MgS (magnesium sulfide) (F-43m, No. 216), partner: Mg(0001)
functional: r2SCAN+rVV10
work of adhesion to Mg(0001) (r2SCAN+rVV10): 0.58 J m⁻²
r2SCAN+rVV10 wetting ratio with Mg(0001): 0.412
r2SCAN+rVV10 interfacial energy with Mg(0001): 0.90 J m⁻²

UNiAs2 (P4/nmm)
functional: r2SCAN+rVV10
work of adhesion to Mg(0001) (r2SCAN+rVV10): 2.25 J m⁻²
r2SCAN+rVV10 wetting ratio with Mg(0001): 1.589

ScHf6N (scandium hafnium nitride) (C2/c, No. 15)
functional: r2SCAN+rVV10
work of adhesion to Mg(0001) (r2SCAN+rVV10): 2.69 J m⁻²
r2SCAN+rVV10 wetting ratio with Mg(0001): 1.901

ScHf3 intermetallic (P6_3/mmc, No. 194)
functional: r2SCAN+rVV10
work of adhesion to Mg(0001) (r2SCAN+rVV10): 2.64 J m⁻²
r2SCAN+rVV10 interfacial energy with Mg(0001): 0.12 J m⁻²
r2SCAN+rVV10 wetting ratio with Mg(0001): 1.863